Simulation summary

Formula	Symmetry	Case	Method	Result
rhombohedral Y₂Ir₃Zn	R3̄m	neutral Oᵢ, 24-atom cell	MGGAC	density of states N(E) averaged over approximately EF ± 0.4 eV 0.585 states/eV per atom
monoclinic Ca₄IrPt	C2/c	-	LDA	density of states N(E) averaged over approximately EF ± 0.4 eV 0.425 states/eV per atom
hexagonal BaZnSi	P6₃/mmc	Ga_Si, 25% Ga	PBEsol	density of states N(E) averaged over approximately EF ± 0.4 eV 0.543 states/eV per atom
WCoGe2Si2	P4/mmm	neutral Ge vacancy, 24-atom cell	r2SCAN	density of states N(E) averaged over approximately EF ± 0.4 eV 0.275 states/eV per atom
indium(II) telluride-II	-	W_In, 1 in 16	optB86b-vdW	density of states N(E) averaged over approximately EF ± 0.4 eV 0.437 states/eV per atom
tetragonal Sc₂MoGa₅	I4mm	Y_Sc, 1 in 8	HSEsol	density of states N(E) averaged over approximately EF ± 0.4 eV 0.327 states/eV per atom
Zr2O	P312	neutral Zr vacancy (site 1 of 2), 36-atom cell	PBEsol	density of states N(E) averaged over approximately EF ± 0.4 eV 0.507 states/eV per atom
tetragonal Ti₅Se₄	I4/m	Te_Se, 1 in 12	HISS	density of states N(E) averaged over approximately EF ± 0.4 eV 0.481 states/eV per atom
cubic MgScZnIn	F4̄3m	Au_Mg, 1 in 8	HSE06	density of states N(E) averaged over approximately EF ± 0.4 eV 0.295 states/eV per atom
orthorhombic CaTi₂O₄	Cmcm	-	GFN1-xTB (tight binding)	density of states N(E) averaged over approximately EF ± 0.4 eV 0.845 states/eV per atom; G_VRH 123.9 GPa; Young's modulus E in the Hill approximation 255.7 GPa; Poisson's ratio νH in the Hill approximation 0.032; vL (polycrystal) 6.355 km s⁻¹; transverse acoustic velocity vT in polycrystalline form 4.419 km s⁻¹
MnCu₂Al Heusler alloy	Fm3̄m	Si_Al, 12.5% Si	PBEsol	density of states N(E) averaged over approximately EF ± 0.4 eV 0.372 states/eV per atom; degree of spin polarisation around EF -14.36 %; total spin moment per cell 27.72 Bohr magnetons; max. atomic spin moment ms 3.373 Bohr magnetons
monoclinic Zr₄BN₂	P2₁/m	-	HSE06	density of states N(E) averaged over approximately EF ± 0.4 eV 0.301 states/eV per atom
hexagonal Zr₃NbC₂N₂	P6̄m2	neutral V_Zr (next to 3 C and 3 N), 32-atom cell	HSE06	density of states N(E) averaged over approximately EF ± 0.4 eV 0.232 states/eV per atom
Ni7Sn	Fm-3m	Co substituting for Ni (next to 12 Ni), 1 in 28	MVS	density of states N(E) averaged over approximately EF ± 0.4 eV 1.069 states/eV per atom; degree of spin polarisation around EF -69.89 %; total spin moment per cell 16.45 Bohr magnetons; max. atomic spin moment ms 2.146 Bohr magnetons
Y4RuIr2	R-3m	-	rev-vdW-DF2	density of states N(E) averaged over approximately EF ± 0.4 eV 0.542 states/eV per atom
trigonal RhPt₄Pd₇	P3̄m1	Au_Pt (site 2 of 2), 25% Au	r2SCAN	density of states N(E) averaged over approximately EF ± 0.4 eV 1.488 states/eV per atom
triclinic TiTaSe₄	P1̄	-	rev-vdW-DF2	density of states N(E) averaged over approximately EF ± 0.4 eV 0.495 states/eV per atom
monoclinic TiHfZrTaSe₈	P2/m	-	rVV10	density of states N(E) averaged over approximately EF ± 0.4 eV 0.398 states/eV per atom; G_VRH 24.52 GPa; Young's modulus E in the Hill approximation 60.42 GPa; maximum zone-centre vibrational frequency of the computational cell 264.2 1/cm; energy relative to the composition-weighted average of TiHf₂TaSe₈ and TiZr₂TaSe₈ in their P2/m forms 0.185 meV/atom; Poisson's ratio νH in the Hill approximation 0.232
orthorhombic TiTaPtAl₃	Amm2	Ni_Pt, 1 in 6	PBEsol	density of states N(E) averaged over approximately EF ± 0.4 eV 0.497 states/eV per atom
Hf4AuC2S	P-6m2	N substituting for C, 1 in 8	HSE06	density of states N(E) averaged over approximately EF ± 0.4 eV 0.364 states/eV per atom
ZrPdAg	P63/mmc	-	PBEsol	density of states N(E) averaged over approximately EF ± 0.4 eV 0.685 states/eV per atom
cubic Laves phase ZrCo₂	-	-	optB88-vdW	density of states N(E) averaged over approximately EF ± 0.4 eV 1.261 states/eV per atom
tetragonal Nb₃Ru₅B₂	P4/mbm	-	OFR2	density of states N(E) averaged over approximately EF ± 0.4 eV 0.300 states/eV per atom
trigonal TiVInC	P3̄m1	neutral Vac_V, 32-atom cell	v2-sregTM	density of states N(E) averaged over approximately EF ± 0.4 eV 0.459 states/eV per atom; degree of spin polarisation around EF 1.30 %; total spin moment per cell 1.295 Bohr magnetons; max. atomic spin moment ms 0.478 Bohr magnetons